DFT results

[r2SCAN on HSE06 geometries] germanium, (As_Ge + Va_Ge) complex, at the measured lattice, charge 0, spin 1/2, about Cs symmetry, nucleus: Ge with 4 Ge at 2.44 to 2.47 Å, 4.19 Å from the atom with the most spin, mean of 2 alike (remark: probably depends on the cell's size; sensitive to the k-mesh; rough, as it's sensitive to the k-mesh; the isotropic part lacks core polarization): isotropic ⁷³Ge hyperfine coupling a = -7.25 MHz, axial ⁷³Ge hyperfine coupling b (A∥ = a + 2b) = -2.40 MHz
[r2SCAN on HSE06 geometries] tetragonal germanium oxide, (As_Ge + N_O) complex, charge +1, spin 1/2, about Cs symmetry, nucleus: Ge with 5 O at 1.85 to 1.94 Å and 1 N at 1.93 Å, 1.93 Å from the atom with the most spin (remark: the isotropic part lacks core polarization): isotropic ⁷³Ge hyperfine coupling a = 16.4 MHz, axial ⁷³Ge hyperfine coupling b (A∥ = a + 2b) = 0.53 MHz